Calculated properties

PET-OMat-S (machine-learned potential) predicts that LiAg2Si (Fm-3m) (remark: without LO-TO splitting) has a top optical phonon of 322 cm⁻¹.